First-principles data

compound & system & theory & remark & (+2/+1) charge transition level above the VBM of GaN [eV] & (+1/0) charge transition level above the VBM of GaN [eV] \\
\hline
S on N's site with added H near the interface of SiO2 on the polar faces of GaN & 3.9 Å into the GaN from interface 1, the Ga face, (0001), of GaN against SiO2 & TASK & one site in one model; a metastable level in HSE06; the same calculation in HSE06 missed its lab check & 2.87 & 1.49 \\